According to DFT-r2SCAN, a Zn atom (bonded to 4 O; 3.53 Å from the defect) at interstitial H (charge -1; as H on metal; nearest metals Ga at 1.5 Å, Ga at 2.6 Å, Zn at 2.9 Å, Zn at 3.0 Å and Ga at 3.1 Å) in amorphous Ga-Zn oxide (Ga:Zn = 1:2) (remark: such values missed their lab check; a learned potential made the glass; usually not the lowest form at this charge; includes a lasting rearrangement of the glass) has a ⁶⁷Zn NQCC (C_Q) of 15.5 MHz and an asymmetry ηQ of the quadrupole coupling tensor of 0.36.
At the LAK on r2SCAN geometries level, a Zn atom (bonded to 3 O; to 4 O without the defect; 1.91 Å from the defect) at an O vacancy with one H 4.6 Å away (charge +1; as H on metal; the missing O was bonded to 1 In and 3 Zn; the metals nearest to the vacant site are Zn at 1.9 Å, Zn at 2.3 Å, In at 2.6 Å, Zn at 2.9 Å and Ga at 3.2 Å) in amorphous InGaZnO4 (cooled at 270 K/ps) (remark: such values missed their lab check; a learned potential made the glass; includes a lasting rearrangement of the glass) shows a ⁶⁷Zn NQCC (C_Q) of 51.2 MHz.